{"compound": "GaN", "system": "tin–iron defect pair (Sn_Ga–Fe_Ga), charge +1, spin 5/2, about Cs symmetry, nucleus: Ga with 4 N at 1.92 to 1.97 Å, 3.23 Å from the atom with the most spin, mean of 2 alike", "method": "DD-PBE0 on HSE06 geometries", "remark": "the isotropic part lacks core polarization", "isotropic hyperfine parameter a(⁶⁹Ga) [MHz]": 7.71, "dipolar hyperfine coupling T(⁶⁹Ga) (A∥ = A_iso + 2T) [MHz]": 1.13}